Calculated properties

formula  space group  system  theory  remark  ²⁹Si principal hyperfine coupling constant (smallest in magnitude) [MHz]  ²⁹Si principal hyperfine coupling constant (intermediate in magnitude) [MHz]  largest-magnitude principal component of A(²⁹Si) [MHz]
diamond cubic Si  Fd-3m  interstitial Sc, charge +1, spin 1, about C3v symmetry, nucleus: Si with 4 Si at 2.31 to 2.44 Å and 1 Sc at 2.55 Å, 2.55 Å from the atom with the most spin  hybrid DFT (HSE06)  the ground state is unsure; the isotropic part lacks core polarization  5.91  5.91  6.44